step in which adsorbed Rh(CH$_{2}$CHCH$_{2}$)(CO)$_{2}$ and adsorbed O react to give adsorbed Rh(CO)$_{2}$ and adsorbed CH$_{2}$CH(CH$_{2}$)O on Rh(211) | optB88-vdW//rev-vdW-DF2 (remark: the same calculation in rev-vdW-DF2 missed its lab check; a lower path, on which other bonds change too, may exist) | activation energy relative to the separately adsorbed reactants: 2.32 eV
elementary step cyclo[C(C(C)(CH$_{2}$))CCHC(CH$_{2}$)CHCH]* + O* -> cyclo[C(C(C)(CH$_{2}$))CCC(CH$_{2}$)CHCH]* + OH* on the Ru(10$\bar{1}$5) surface | rev-vdW-DF2 (remark: this method missed its lab check; a lower minimum lies just before the saddle) | activation energy relative to the separately adsorbed reactants: 1.45 eV
step HCOOH* + F* → HCOO* + HF* on Mo(110) with a preadsorbed F coverage of 10.7 nm⁻², supercell area of 1.12 nm² | r2SCAN+rVV10//rev-vdW-DF2 (remark: the same calculation in rev-vdW-DF2 missed its lab check on clean surfaces' barriers; the layer rearranges into a higher form than its reference, and a lower one may exist; the layer has a lower arrangement that the search missed) | activation energy relative to the separately adsorbed reactants: 0.54 eV
AlH(CH$_{3}$)$_{2}$Cl* + Ti(CH$_{3}$)Cl$_{2}$* → Al(CH$_{3}$)$_{2}$Cl* + TiH(CH$_{3}$)Cl$_{2}$* on Al$_{3}$Ti(110) (Al termination) | optB88-vdW//rev-vdW-DF2 (remark: the same calculation in rev-vdW-DF2 missed its lab check; the program warned about an electronic state; only an estimate, as no saddle converged) | activation energy relative to the separately adsorbed reactants: 0.95 eV
the reaction IrCl(CO)3* + O* → IrCl(CO)2* + CO2* on Ir(111) | r2SCAN+rVV10//rev-vdW-DF2 (remark: the same calculation in rev-vdW-DF2 missed its lab check; the saddle is only one stage's, and another may be higher; DFT didn't follow the whole path) | activation energy relative to the separately adsorbed reactants: 1.29 eV
Mo(OH)Cl$_{4}$* + H* → MoCl$_{4}$* + H$_{2}$O* on the Si-terminated (10$\bar{1}$1) surface of hexagonal MoSi$_{2}$ | rev-vdW-DF2 (remark: this method missed its lab check; the surface itself rearranges; the saddle is only one stage's, and another may be higher; DFT didn't follow the whole path) | activation energy relative to the separately adsorbed reactants: 1.92 eV
surface step Al(C$_{2}$H$_{5}$)$_{2}$* + ScCl$_{3}$* → Al(C$_{2}$H$_{5}$)$_{2}$Cl* + ScCl$_{2}$* on the Al/Sc-terminated (111) face of Al$_{3}$Sc | rev-vdW-DF2 (remark: this method missed its lab check; a lower path, on which other bonds change too, may exist; only an estimate, as no saddle converged) | activation energy relative to the separately adsorbed reactants: 1.03 eV
reaction TiCpCl3* + Al(CH3)3* → Al(CH3)3Cl* + TiCpCl2* on Al-terminated γ-TiAl(110) | rev-vdW-DF2 (remark: this method missed its lab check; only an estimate, as no saddle converged) | activation energy relative to the separately adsorbed reactants: 0.27 eV